Within r2SCAN, an extra Ir atom in amorphous ZnSnO3 (Fermi level at mid-gap) (remark: not checked against measurements; a learned potential made the glass) is found to have a lowest-energy charge state of 3 e.
Within r²SCAN+rVV10, the removal of one surface atom as AuF2(g) on F-covered Au(100) at a coverage of 23.8 F atoms/nm², starting from the clean surface (1.34 nm² cell) (remark: not checked against measurements; a rebuilt layer, which a real surface needn't reach; an upper bound) is found to have a minimum removal energy over the sites sampled, any ligands coming from the surface of 2.54 eV.
Within r²SCAN-D4//ωB97X-D3(BJ), the gas-phase abstraction Ru(cod)(CO)3 + OH → Ru(cyclo[CH2CH2CHCHCH2CHCHCH])(CO)3 + H2O (cod: 1,5-cyclooctadiene) (remark: the same calculation in ωB97M-V missed its lab check on transition metals' reaction enthalpies) is found to have a ΔHr(T = 298 K) of -141.7 kJ mol⁻¹.
Within PBE0-D3(BJ)//ωB97X-D3(BJ), gaseous Fe(NO)2 (name: dinitrosyliron) (remark: not checked against measurements) is found to have a vertical ionization energy of 8.49 eV, an adiabatic electron affinity of 1.59 eV and a vertical electron detachment energy of the anion of 1.66 eV.
An ordered monolayer of the phosphonic acid C4H11O3P (R-PO(OH)2 → RPO3H* + ½ H2, R = butyl) on bare Ti(0001) (3.85 molecules per nm², 2 per cell) was studied in optB88-vdW on rev-vdW-DF2 geometries (remark: not checked against measurements; r2SCAN+rVV10's magnetism here may be an artefact; without spin, though the layer may be magnetic), where its energy of reaction per attached molecule starting from the unfunctionalised substrate and the gas (negative if downhill) equals -4.34 eV.
The N–Si complex (NP–SiGa) in zinc-blende GaP (in its lowest form at each charge) was studied in r2SCAN (remark: not checked against measurements), where its minimum principal component of the elastic dipole tensor for q = 0 (positive = expansive) equals -12.9 eV, its middle principal value of the elastic dipole tensor Pij at q = 0 (positive = expands the crystal) equals -12.6 eV and its maximum eigenvalue of the elastic dipole tensor Pij for q = 0 (positive = expansive) equals -12.6 eV.
Hf0.5Zr0.5O2:(Al,Mo) in the polar Pca2₁ phase, on 12.5% and 6.25% of cation sites respectively (stress-free, one quasi-random Hf13Zr13Al4Mo2O64 cell, single domain, axis 1 the long one and 3 along the polarization as counted from fluorite) was studied in PBEsol (remark: not checked against measurements), where its piezoelectric tensor element e33 equals -1.96 C m⁻², its piezoelectric tensor element e31 equals -2.74 C m⁻², its piezoelectric tensor element e32 equals -2.05 C m⁻², its piezoelectric tensor element e15 equals -0.59 C m⁻² and its piezoelectric tensor element e24 equals 0.67 C m⁻².
The band of the Si-N stretch of NH bonded to two Si (mixed with the Si-N stretch of NH2 bonded to Si; one mode per cell) at the reacting site before the step N-H* + Hf(NMe2)4 → N-Hf(NMe2)3* + HNMe2 on a-Si3N4 with NH2 and NH surface densities of 4.3 and 4.3 nm⁻² (1.2 nm² cell) was studied in r²SCAN+rVV10 (remark: one small patch, and a learned potential made the glass), where its average interatomic distance in the bonds that stretch equals 1.710 angstrom, its longitudinal Cartesian force constant between the bonded atoms equals 21.1 eV/Å² and its assigned motion's contribution to the vibrational band equals 57 %.
Within r²SCAN on HSE06 geometries, Re on Hf's site in monoclinic HfO2 (P21/c) (charge +2, spin 1/2, about C1 symmetry, nucleus: O with 1 Re at 1.86 Å and 2 Hf at 2.22 to 2.24 Å, 1.86 Å from the atom with the most spin) is found to have a CQ(¹⁷O) of 4.45 MHz and a N↑ − N↓ in the atom's Voronoi cell of 0.036 electrons.
the reaction Mo(CH2CHCH2)Cp(CO)2* + O* → Mo(CH2CHCH2)Cp(CO)* + CO2* on Mo(321) was studied in harmonic transition-state theory on RPBE//rev-vdW-DF2 (remark: an adsorbate's ring lies on the surface, and has nearly left its metal; the barrier may be too low, as DFT didn't follow the whole path), where its common logarithm of the rate constant of the forward reaction in s⁻¹ per site, at 200 °C and unit coverages equals -11.3, its common logarithm of the rate constant of the forward reaction in s⁻¹ per site, at 300 °C and unit coverages equals -7.0, its common logarithm of the rate constant of the forward reaction in s⁻¹ per site, at 400 °C and unit coverages equals -4.0 and its base-10 logarithm of the per-site reverse rate constant in s⁻¹ at 300 °C and unit coverages equals -5.9.
[Pt(C2H3O2)(OH)3(H2O)2] (solvent: water) (octahedral, singlet, ligand bound by 1 carboxyl O; ligand, in any protonation state: acetate) was studied in ωB97M-V/SMD//B3LYP-D4 with 12 explicit outer waters, where its intrinsic atomic orbital charge summed over the explicit outer waters equals 0.03 e.
the W_Hf substitutional defect near the interface of amorphous HfO2 on 1L WSe2 (3.4 Å into the amorphous HfO2 from interface 1, at a site bonded to 6 O) was studied in HSE06+D3(BJ) (remark: one site in one model; this method missed its lab check), where its 183W isotropic hyperfine interaction at the main spin-bearing atom, charge state -1 equals -72.9 MHz.
An O atom (bonded to 2 In and 1 Ga; 3.92 Å from the defect) at an O vacancy (charge +2; the missing O was bonded to 2 In and 1 Ga; nearest metals In at 1.6 Å, Ga at 2.6 Å, In at 2.6 Å, Ga at 3.1 Å and Ga at 3.6 Å) in amorphous In-Ga oxide (In:Ga = 1:2) was studied in LAK on r²SCAN geometries (remark: such values missed their lab check; a learned potential made the glass; includes a lasting rearrangement of the glass), where its C_Q (e²qQ/h) of ¹⁷O equals 3.84 MHz.
substitutional Ti on the W site in freestanding 2H-WTe2 monolayer was studied in HSE06 (remark: such sites, shapes and spins missed their lab check), where its dNN(Ti–Te), q = +1 equals 2.74 angstrom, its Bader (QTAIM) charge of the Ti atom, q = +1 equals 1.44 e, its dNN(Ti–Te), q = 0 equals 2.72 angstrom, its Bader (QTAIM) charge of the Ti atom, q = 0 equals 1.43 e, its total magnetic moment (spin only) in charge state -1 equals 1 μB and its dNN(Ti–Te), q = -1 equals 2.70 angstrom.
An O atom (bonded to 1 In and 2 Ga; 2.64 Å from the defect) at interstitial H (charge -1; as H on metal; nearest metals Ga at 1.8 Å, In at 1.9 Å, In at 3.0 Å, In at 3.6 Å and In at 3.7 Å) in amorphous In-Ga oxide (In:Ga = 1:1) was studied in LAK on r²SCAN geometries (remark: such values missed their lab check; a learned potential made the glass; usually not the lowest form at this charge; includes a lasting rearrangement of the glass), where its C_Q (e²qQ/h) of ¹⁷O equals 4.79 MHz.
a shorted FeCAP made of (111)-oriented Pca21 HfO2 and Ru(0001) electrodes (6 cation planes thick, hcp Ru strained to fit the film, abrupt single-domain model, polarization counted from cubic fluorite, with 1/2 O removed and 1/2 F added for each outermost cation at its top interface, polarized away from the top interface) was studied in PBEsol with a finer k-mesh on r²SCAN+rVV10 geometries (remark: not checked against measurements; includes any change in the interface's reconstruction), where its energy change from the stoichiometric interface (relative to O2 and F2 at 0 K, uncorrected) equals 0.07 eV per O replaced.
Within HSE06, the Ca–Ca complex (CaGa–CaGa) in α-GaN (in its lowest form at each charge) (remark: the pair may not be bound; not checked against measurements) is found to have a lowest principal value of the elastic dipole tensor for q = -2, EF = E_VBM (positive = expansive) of 24.2 eV, an intermediate principal value of the elastic dipole tensor (positive = expansive) for charge state -2, Fermi level at the VBM of 30.1 eV and a maximum principal elastic dipole, charge -2, EF − E_VBM = 0 (positive for expansion) of 30.3 eV.
An In atom (bonded to 5 O and 1 H; to 6 O without the defect; 2.17 Å from the defect) at an O vacancy holding one H (charge +1; as H on metal; the missing O was bonded to 3 In and 1 Ga; nearest metals Ga at 1.8 Å, In at 2.2 Å, In at 2.3 Å, In at 2.8 Å and Ga at 3.4 Å) in amorphous InGaO_x (In/Ga = 3/1) was studied in HSE06 on r²SCAN geometries (remark: such values missed their lab check, which had only other elements; a learned potential made the glass), where its C_Q(¹¹⁵In) equals -60 MHz.
The band of the antisymmetric C-H stretch of CH3 bonded to Si (the lower in wavenumber of 2 such; 5 modes per cell) at the reacting site after the step SiMe3(NMe2) → SiMe3* + NMe2* on clean (0001) facet of hexagonal La2O3 (1.2 nm² cell) was studied in rev-vdW-DF2 (remark: the product may have lower forms), where its average interatomic distance in the bonds that stretch equals 1.105 angstrom.
Within r²SCAN ΔSCF, an In atom (with a share of the trapped electrons; neighbours O at 2.08, 2.09, 2.15 and 2.22 Å; nearest metal In at 3.08 Å; 2.03 Å from the defect) at an O vacancy (charge 0; the missing O was bonded to 4 In; nearest metals In at 1.8 Å, In at 2.0 Å, In at 2.4 Å, In at 2.7 Å and In at 3.6 Å) in amorphous InGaZnO_x (In/Ga/Zn molar ratio 4/1/1) (remark: not checked against measurements; a learned potential made the glass; it may ionize in a larger cell) is found to have an In 3d core-level shift (CLS) from the mean In binding energy in the pristine film of -0.25 eV.
The Ge–Hf complex (GeAl–HfAl) in 2H-AlN (in its lowest form at each charge) was studied in HSE06 (remark: not checked against measurements), where its Ω_rel for q = -2 with EF at the valence-band maximum equals 17.8 Å3, its Ω_rel for q = -2 with EF at the conduction-band minimum equals 3.8 Å3, its formation energy shift per percent of tensile biaxial (001) strain, q = -2, at EF = EV equals -510 meV/%, its minimum ∂E_form/∂ε over orientations, uniaxial tension along [100] with lateral relaxation, charge state -2, Fermi level at Ev equals -187 meV/% and its max ∂E_form/∂ε for [100] uniaxial stress, tension positive, maximum taken over orientations, charge state q = -2, εF = VBM equals -170 meV/%.
Within LAK on r²SCAN geometries, a Zn atom (bonded to 3 O and 1 H; to 4 O without the defect; 1.76 Å from the defect) at an O vacancy holding two H (charge +2; as one H on metal and a hydroxyl; the missing O was bonded to 4 Zn; nearest metals Zn at 1.9 Å, Zn at 1.9 Å, Zn at 2.3 Å, Zn at 2.9 Å and Zn at 3.1 Å) in amorphous GaZnO_x (Ga/Zn = 1/5) (remark: such values missed their lab check; a learned potential made the glass) is found to have a ⁶⁷Zn NQCC (C_Q) of -23.6 MHz.
the reaction Rh(PF3)* → Rh* + PF3* on Rh(111) precovered with 6.0 P per nm² (1.01 nm² cell) was studied in optB88-vdW//rev-vdW-DF2 (remark: this method puts whole depositions too far uphill; the surface itself rearranges), where its energy change of the surface reaction, each species adsorbed on its own equals -0.10 eV.
the sublimation Ag3(C10H10F7N2)3(s) → Ag3(C10H10F7N2)3(g) (C10H10F7N2 has SMILES CC(C)(C)c1cc(C(F)(F)C(F)(F)C(F)(F)F)n[n-]1) (molecular crystal, space group P21/c, 4 formula units per primitive cell, an ordered model of a disordered crystal) was studied in rev-vdW-DF2 (remark: this method missed its lab check on differences between like compounds; this functional's sublimation energies depend on the pseudopotentials), where its sublimation energy excluding zero-point and thermal contributions equals 192.5 kJ mol⁻¹, its enthalpy of sublimation at 298 K, estimated as the static sublimation energy minus 2RT equals 187.5 kJ mol⁻¹, its cohesive energy of the crystal relative to unrelaxed molecules equals 199.3 kJ mol⁻¹ and its intramolecular energy change on going from the crystal conformation to the relaxed gas-phase conformation equals -6.8 kJ mol⁻¹.